2H-NbTe2 [P63/mmc], neutral Nb vacancy (V_Nb), 24-atom simulation cell by rVV10 -> N(E) within ~0.4 eV of E_F 0.698 states/eV per atom
monoclinic Fe2Co3Ni4 [C2/m], (100) face, 10.0 Å slab by MEAM (force field) -> surface formation energy 2.23 J m⁻²
FeRu3Al12 [Amm2] by HSE06 -> median photon energy hν for optical transitions 3.653 eV, mixing enthalpy with respect to P42/mnm FeAl3 and P42/mnm RuAl3 3.443 meV per atom
delafossite AgGaO2 [R-3m], Br on the O site (Br_O), 25% Br substitution by r2SCAN -> lattice parameter a 3.132 Å, unit-cell edge length c 20.97 Å, mean distance between the dopant and its 4 nearest neighbours 2.691 Å, relative change in mean atomic volume 23.39 %
chalcopyrite CdSnAs2, Li on the Cd site (Li_Cd), 1 of 8 replaced by r2SCAN -> mean distance between the dopant and its 4 nearest neighbours 2.526 Å
tetragonal Ba2ZnAl7 [P-4m2], neutral Al vacancy (V_Al) (site 1 of 5), 40-atom simulation cell by r²SCAN+SOC -> N(E) within ~0.4 eV of E_F 0.318 states/eV per atom
tetragonal Rb2MgCl2I2 [I4/mmm], (100) face, 7.6 Å slab by HSE06 -> calculated bandgap 3.97 eV
Mg2Sn2P3As [C2], Au substituting for Mg, 1 in 12 by r2SCAN -> substitutional energy 2.21 eV
Au3Ag2In2 [C2/m], (100) surface, 11.8 Å film by BEEF-vdW -> workfunction 4.48 eV
trigonal SrMgCu2Si2 [P-3m1], neutral Cu on the Si site (Cu_Si), pure-element reservoirs, 24-atom supercell by SevenNet-l3i5 (machine-learned potential) -> E_f 0.51 eV
monoclinic In4Ga3N7 [Cm], As on the N site (As_N) (site 6 of 7), 1 of 21 replaced by r²SCAN+D3(BJ)-ATM -> calculated E_gap (HOMO-LUMO) 0.000 eV
cubic InCuBi [F-43m] by r2SCAN -> volume per atom 23.7 A^3/atom
trigonal HfSn4Se10 [P-3m1], As on the Se site (As_Se) (site 3 of 5), 1 of 30 replaced by HSE06+D3(BJ) -> calculated E_gap (HOMO-LUMO) 0.000 eV
CrFe2Rh [I4/mmm], (100) surface, 7.2 Å film by PBEsol (remark: doubtful) -> surface formation energy 2.82 J m⁻²
tetragonal Nb4NiGa [P4/mcc], neutral Nb vacancy (V_Nb), pure-element reservoirs, 24-atom supercell by PET-MAD-S 1.6 (machine-learned potential) -> E_f 3.25 eV
monoclinic FrCuCl3 [C2/c], neutral Cl vacancy (V_Cl) (5-fold site), pure-element reservoirs, 30-atom supercell by r2SCAN -> E_f 1.28 eV
YZrN2 [P4/mmm] by PBEsol -> θ_D from the mean sound velocity 680.1 K
rhombohedral Zn [R-3m], substitutional Cd impurity (Cd_Zn) (site 1 of 2), 3.7% Cd substitution by r2SCAN (remark: doubtful: the result may owe much to the strain of another method's geometry) -> N(E) within ~0.4 eV of E_F 0.191 states/eV per atom
Hg2ZnSTe2 [P3m1] by PET-MAD-S 1.6 (machine-learned potential) -> Voigt–Reuss–Hill shear modulus 16.39 GPa, polycrystalline Young's modulus (Hill) 43.87 GPa, elastic stiffness coefficient c11 70.23 GPa, elastic stiffness coefficient c12 31.21 GPa, elastic stiffness coefficient c13 29.97 GPa, elastic stiffness coefficient c33 85.74 GPa
orthorhombic Au6Ag2Ge [Cmmm] by TM -> N(E) within ~0.2 eV of E_F 0.330 states/eV per atom
orthorhombic W6PCl17 [Imm2], neutral F in an interstitial position (F_i), 24-atom simulation cell by r2SCAN -> M_tot per cell 1 μB
orthorhombic Al6P2As3Sb [Pmm2] by LAK (remark: doubtful: it includes the strain energy of another functional's geometry) -> enthalpy of formation -0.55 eV atom⁻¹
GdTe3, Br on the Te site (Br_Te) (6-fold site) in a sheet, 1 of 24 replaced by HISS (remark: doubtful) -> workfunction 5.12 eV
tetragonal Y5SnS4 [I4/m] by r²SCAN+D3(BJ)-ATM -> volume per atom 22.8 A^3/atom